## orthorhombic Mo₂VSi₆ (space group C222)
PBEsol results
elastic Debye temperature: 740.4 K

## AgTi4 (space group I4/mmm), +4.5% shear strain between [100] and [001]
PBEsol results
calculated band gap: 0.00 eV

## orthorhombic BaSc₂Zn₂ (space group Cmmm)
r²SCAN results
lowest optical phonon at the zone centre (negative if imaginary): -42.39 cm⁻¹

## tetragonal CsAgI₂ (space group P4/nmm)
HSE06 results
lowest optical phonon at the zone centre (negative if imaginary): 18.26 cm⁻¹

## monoclinic NaSbS (space group P2₁/m)
HSE06 results
calculated band gap: 0.18 eV

## In2Pd3Zn (space group P4/mmm), on the lattice of Mg2Pd3Zn
r²SCAN results
density of states within about 0.2 eV of the Fermi level: 0.360 states/eV per atom
Drude plasma energy (mean over directions): 7.098 eV
Drude plasma energy (in the basal plane): 7.070 eV
Drude plasma energy (along c): 7.154 eV
resistivity times mean free path, ρλ (mean over directions): 9.576 10⁻¹⁶ Ω m²
resistivity times mean free path, ρλ (in the basal plane): 8.934 10⁻¹⁶ Ω m²

## tetragonal Cs₂GeCl₅Br (space group I4mm), +1.6% uniaxial strain along [110], other dimensions held
HISS results
calculated smallest direct gap: 3.873 eV
energy relative to the unstrained cell: 0.391 meV/atom
uniaxial stress, positive in tension: 0.242 GPa

## rhombohedral Pb₃Sn₂S₄Se (space group R3m), +0.8% biaxial strain in the (0001) plane
HSE06 results
calculated smallest direct gap: 0.379 eV